Calculated properties

## hydroxylated wurtzite ZnO(0001) surface with a bridging OH density of 5.6 nm⁻², reaction O-H* + AlCl3 → O-AlCl2* + HCl (first ligand exchange), 1.08 nm² slab cell
ωB97M-V//r2SCAN+rVV10 results
remark: not checked against measurements; the polar slab has an unscreened field
ΔE_rxn from the separated reactants to the separated products: -2.23 eV
reaction energy from separated reactants to separated products, best site found: -2.30 eV
reaction energy to the adsorbed product state, referenced to the separated reactants, before desorption: -2.63 eV
E_des of the gaseous product: 0.40 eV

## CCHCHCHCO* → CCHCHCHC* + O* on Rh(111) precovered with 7.9 O/nm², simulation cell of 1.01 nm² in the surface plane
RPBE//rev-vdW-DF2 results
remark: not checked against measurements; the layer rearranges into a higher form than its reference, and a lower one may exist; the search may have missed a lower arrangement of the layer
reaction energy E_rxn, non-interacting separate adsorbates: 0.63 eV

## OH-terminated amorphous Al2O3 (7.2 OH nm⁻²), reaction O-H* + Si2H6 → O-SiH3* + SiH4, lateral cell area: 1.11 nm²
optB88-vdW//r2SCAN+rVV10 results
remark: not checked against measurements; one patch of a glass that a learned potential made; other bonds change too; the slab has a lower form
reaction energy to the adsorbed products, relative to the separated reactants: -1.72 eV
ΔE_rxn (separated reactants → separated products): -1.37 eV
product desorption energy: 0.35 eV

## decomposition of surface-bound CHCH2OH to surface-bound CCH2OH and hydrogen adatom on Co(0001)
rev-vdW-DF2 results
remark: not checked against measurements
reaction energy E_rxn, non-interacting separate adsorbates: -0.35 eV

## fluorinated monoclinic ZrO2(-111), with 18.0 F per nm², etch step *ZrF4 + *O + HF(g) + H2O(g) → *ZrF4-F + *O-H + H2O(g) (HF splitting its H-F bond over ZrF4 and O, with H2O as the proton's relay), at a site with one Zr that starts bonded to O at 1.97, O at 1.99, O at 2.24, F at 2.02, F at 2.07, F at 2.16 and F at 2.36 Å, 1.33 nm² cell
r2SCAN+rVV10 results
remark: not checked against measurements; an adsorbed atom ends beneath the surface; other bonds change too; the surface is metastable, as it has a lower form
ΔE_rxn (separated reactants → separated products, best site found): 0.02 eV

## otherwise clean Si(001)-2×1, reaction SiH2Cl* → SiHCl* + H* (decomposition of an adsorbed fragment; the group's H moves to a surface Si atom that is bonded to its site, and its Si atom bonds to a surface Si atom that is bonded to its site) at neighbouring atoms of two dimers in one row (Si-SiH2Cl and Si-Cl), 2.36 nm² cell
rev-vdW-DF2//r2SCAN+rVV10 results
remark: not checked against measurements; a bare dimer is flat rather than buckled in some state
energy change of the reaction: -0.10 eV

## bond-breaking step that turns adsorbed CH3CH into adsorbed CH3C plus hydrogen adatom on Ni/Si-terminated NiSi(111)
rev-vdW-DF2 results
remark: not checked against measurements
reaction energy E_rxn, non-interacting separate adsorbates: 0.04 eV

## Pt(111) with 3.7 Cl per nm² on its terrace, etch step *PtCl2 + *Cl → PtCl3(g) (the Pt is an adatom, and takes Cl from the terrace), 1.07 nm² cell
r2SCAN+rVV10 results
remark: not checked against measurements; its electronic state is in doubt
energy of reaction to the adsorbed products, desorption energy not included: -0.09 eV
reaction energy with the product kept adsorbed in its lowest-energy geometry found: -0.15 eV